According to MACE-MPA-0 (machine-learned potential), gadolinium tantalum oxide (Gd6TaO12) (R-3, no. 148) has a lowest zone-centre optic mode frequency (negative when imaginary) of 83.12 1/cm. At the PET-OMat-S (machine-learned potential) level, hafnium aluminum nitride (Hf10Al6N) (P-31m, no. 162) shows a lowest zone-centre optic mode frequency (negative when imaginary) of -52.48 1/cm. At the PET-OMAD-S (machine-learned potential) level, beryllium mercury zinc sulfide (BeHgZn2S4) (R3m, no. 160) shows a lowest zone-centre optic mode frequency (negative when imaginary) of 26.95 1/cm. At the GAM level, MoNi3 intermetallic (P6_3/mmc, no. 194) shows a lowest zone-centre optic mode frequency (negative when imaginary) of 124.4 1/cm. According to DFT-LDA, CrAs2 (P-6m2) has a lowest zone-centre optic mode frequency (negative when imaginary) of 171.8 1/cm. At the EAM (force field) level, WCoNi6 intermetallic (P4/mmm, no. 123) shows a lowest zone-centre optic mode frequency (negative when imaginary) of 128.1 1/cm. According to PET-OMat-S (machine-learned potential), Fe3CoPdMn intermetallic (P3m1, no. 156) has a lowest zone-centre optic mode frequency (negative when imaginary) of 143.3 1/cm. According to Stillinger-Weber (force field), ordered CdS0.75Te0.25 (Pm, no. 6) has a lowest zone-centre optic mode frequency (negative when imaginary) of 73.35 1/cm. According to SevenNet-0 (machine-learned potential), barium copper gold silicide (Ba4CuAuSi6) (Fmm2, no. 42) has a lowest zone-centre optic mode frequency (negative when imaginary) of 41.03 1/cm. According to HSE, Mg2RhAl3 intermetallic (R-3m, no. 166) has a lowest zone-centre optic mode frequency (negative when imaginary) of 99.22 1/cm. According to r²SCAN, cubic double perovskite Ba2YNbO6 (under biaxial strain of +2.4% in the (001) plane, other dimensions fixed) has a lowest zone-centre optic mode frequency (negative when imaginary) of -66.07 1/cm. At the GGA-PBEsol level, Co2PtNiSi2 (P-4m2) shows a lowest zone-centre optic mode frequency (negative when imaginary) of 134.7 1/cm. According to GGA-PBEsol, Ir2PtCu intermetallic (P4/mmm, no. 123) has a lowest zone-centre optic mode frequency (negative when imaginary) of 91.17 1/cm. At the MACE-MPA-0 (machine-learned potential) level, Pd5Sn intermetallic (C2/m, no. 12) shows a lowest zone-centre optic mode frequency (negative when imaginary) of 71.13 1/cm. According to PET-OMat-S (machine-learned potential), Ta4CoW5 (P4/mmm) has a lowest zone-centre optic mode frequency (negative when imaginary) of 40.21 1/cm. According to PET-MAD-S 1.6 (machine-learned potential), Y3O4At (P4/mmm, no. 123) has a lowest zone-centre optic mode frequency (negative when imaginary) of 32.62 1/cm. According to SevenNet-l3i5+D3(BJ) (machine-learned potential), C14H18Ag2Cl4N2 (C2/m, no. 12) (remark: doubtful: it relaxed to a cell whose proportions differ from the given one's by over 8%) has a lowest zone-centre optic mode frequency (negative when imaginary) of -246.5 1/cm. According to SevenNet-l3i5 (machine-learned potential), Re5In intermetallic (Cmmm, no. 65) has a lowest zone-centre optic mode frequency (negative when imaginary) of 42.42 1/cm. According to PET-OMat-S (machine-learned potential), platinum germanide (Pt8Ge) (I4/mmm, no. 139) has a lowest zone-centre optic mode frequency (negative when imaginary) of 52.35 1/cm. At the GGA-PBEsol level, barium uranium lithium sulfide (Ba2ULi2S5) (C2/m, no. 12) shows a lowest zone-centre optic mode frequency (negative when imaginary) of 56.03 1/cm. At the PET-OMAD-S (machine-learned potential) level, In5As4Sb (R-3m) shows a lowest zone-centre optic mode frequency (negative when imaginary) of 40.11 1/cm. At the GGA-PBEsol level, TiTa2Mo (P4/mmm) shows a lowest zone-centre optic mode frequency (negative when imaginary) of 80.46 1/cm. At the optPBE-vdW level, Hg2BeSTe2 (I-4m2) shows a lowest zone-centre optic mode frequency (negative when imaginary) of 18.41 1/cm. At the N12 level, TaRuFeAl (F-43m) shows a lowest zone-centre optic mode frequency (negative when imaginary) of 208.2 1/cm. At the r²SCAN level, Ru2Ni (Cmcm) shows a lowest zone-centre optic mode frequency (negative when imaginary) of 126.1 1/cm. According to rev-vdW-DF2, molybdenum zirconium tin selenide (MoZrSnSe6) (P312, no. 149) has a lowest zone-centre optic mode frequency (negative when imaginary) of 26.28 1/cm. At the r2SCAN+D3(BJ) level, C28H14Cl2N4 (P-1, no. 2) (+1.5% (001) biaxial strain) shows a lowest zone-centre optic mode frequency (negative when imaginary) of 44.08 1/cm. At the GGA-PBEsol level, Ba2Cd2AsSbF2 (P4mm) shows a lowest zone-centre optic mode frequency (negative when imaginary) of 57.55 1/cm. At the GGA-PBEsol level, Ni5Ag3 intermetallic (Cmmm, no. 65) shows a lowest zone-centre optic mode frequency (negative when imaginary) of 79.59 1/cm. According to PET-OMat-S (machine-learned potential), vanadium manganese aluminum carbide (V3MnAl2C2) (P3m1, no. 156) has a lowest zone-centre optic mode frequency (negative when imaginary) of 97.27 1/cm. At the PET-OMat-S+D3(BJ) (machine-learned potential) level, ordered GaTe0.5Se0.5 (P-6m2, no. 187) shows a lowest zone-centre optic mode frequency (negative when imaginary) of 18.66 1/cm. At the r²SCAN level, VFeCoPt intermetallic (Pmmm, no. 47) (remark: doubtful) shows a lowest zone-centre optic mode frequency (negative when imaginary) of 130.6 1/cm.